DFT results

Within r2SCAN meta-GGA, MnFe6 (C2/m) (+2% uniaxial strain along [010]) (remark: not the ground state; doubtful: it relaxed to a cell whose proportions differ from the given one's by over 8%) is found to have a calculated Eg of 0.00 eV.